Calculated properties

Formula, Space group, Functional, Remark, Formation energy [eV/atom]
trigonal LiScSTe, "P3m1, trigonal", HSE06 hybrid DFT, -, -1.63
monoclinic ScTaO4, "P2_1/c, monoclinic", LAK, doubtful: it includes the strain energy of another functional's geometry, -3.55
Tl4AsBi3, P-43m, SevenNet-0 (machine-learned potential), -, 0.18
tetragonal AgTaF6, "P4_2/mcm, tetragonal", BLYP, doubtful: it includes the strain energy of another functional's geometry, -2.81